* Cs2Li2ZrSe4 in C222, neutral Li vacancy defect (Vac(Li)) (site 2 of 2), 36-atom cell, from the pure elements: r2SCAN E_f 3.33 eV
* Ir3Rh5 in Pmm2, neutral Ir vacancy (site 1 of 2), 32-atom cell, Rh-rich: HSE06 (remark: doubtful: it includes the strain energy of another functional's geometry) E_f 2.26 eV
* FeNi6Ge in P4/mmm, neutral Ge vacancy defect (Vac(Ge)), 32-atom cell, from the pure elements: r2SCAN+rVV10 E_f 2.50 eV
* Mg5MnPt6 in Immm, neutral Pt-on-Mg antisite (site 3 of 3), 24-atom cell, from the pure elements: MACE-MPA-0 (machine-learned potential) E_f 1.31 eV